First-principles data

formula	case	method	remark	Co 2p3/2 BE (vs. EF, one-point calibration to experiment) [eV]
uncovered (0001) face of cobalt	surface Co atom (bonded to 9 Co, and to Ta of the adsorbate; 0.2 Å below the adsorbate-free surface's top heavy atom) beside the adsorbed product of the step TaCl5 → TaCl4* + Cl*, coverage 1.19 per nm²	PBEsol ΔSCF on r2SCAN+rVV10 geometries	its lab check passed, but had no case like this; its calibration, in a metal, may not carry over; the product may have lower forms; about the mean of a spin-split line	778.64